Calculations on KTlRuF6 (F-43m) with r²SCAN yield a net spin moment of 0.22 μB/atom.
Calculations on NdCuO3 (Pm-3m) with GGA-PBEsol yield a net spin moment of 0.57 μB/atom.
With MN15-L, we obtain for Mn3Co4Pt (P-4m2) (remark: doubtful) a net spin moment of 0.35 μB/atom.
Calculations on FeCoSi (Pnma) (-1.2% biaxial strain in the (010) plane) with HSE06 yield a net spin moment of 1.22 μB/atom.
With GGA-PBEsol, we obtain for Ti5Te6Se2 (C2/m) (on the lattice of Hf5Te6Se2) a net spin moment of 0.10 μB/atom.
Calculations on Sr2CrTaO6 (I4/m) with HSE06 (remark: not the ground state) yield a net spin moment of 0.30 μB/atom.
Calculations on Co3Fe (P6_3/mmc) with PBEsol+SOC yield a net spin moment of 1.78 μB/atom.
With GGA-PBEsol, we obtain for V5Ru4Co (P4/mmm) (-0.75% biaxial strain in the (001) plane) a net spin moment of 0.16 μB/atom.
With HSE06, we obtain for Mn4Ni5 (I4/mmm) (remark: not the ground state) a net spin moment of 2.06 μB/atom.
Calculations on Mn2CoInN (P4/mmm) (-2% biaxial strain in the (001) plane) with r²SCAN (remark: doubtful: the result may owe much to the strain of another method's geometry) yield a net spin moment of 0.98 μB/atom.
With EV93, we obtain for Fe3Co4Si2 (P-3m1) a net spin moment of 1.40 μB/atom.
Calculations on CrPt5P (P4/mmm) (spins parallel) with r²SCAN yield a net spin moment of 0.49 μB/atom.
Calculations on CsScMnI6 (P312) (+3% biaxial strain in the (0001) plane, other dimensions held) with HSE06 yield a net spin moment of 0.56 μB/atom.
With BEEF-vdW, we obtain for RbCo3O6 (C2/m) (+2% biaxial strain in the (010) plane) a net spin moment of 0.20 μB/atom.
Calculations on Zr2OsCo (R-3m) (+1.5% biaxial strain in the (110) plane) with GGA-PBEsol (remark: not the ground state) yield a net spin moment of 0.00 μB/atom.
With MS-B86bl, we obtain for Nb3Cr3C2N4 (P3m1) a net spin moment of 0.56 μB/atom.